First-principles data

Q: What does DFT-PBEsol give for NiAsO3 (R3c) (remark: not the ground state)?
A: The density is 5.829 g/cm³, the mean distance to the nearest neighbour is 1.875 Å, the lattice constant a is 5.019 Å, the lattice constant c is 14.23 Å and the mean distance from the Ni site to its 6 nearest neighbours is 2.068 Å.

Q: What does DFT-PBEsol give for NiAs-type TeZr (P63/mmc, No. 194) (remark: doubtful)?
A: The mean Fermi velocity is 3.117 10⁵ m/s.

Task: estimate the BLYP result for ordered Na0.5Li0.5GaSe2 (C2221, No. 20).
Answer: mean electron mass 0.27 m_e

Task: estimate the DFT-PBEsol result for B2MnNb2 (P4/mbm, No. 127) (magnetic moments reversed on every other (100) plane).
Answer: net moment 0.00 μB/atom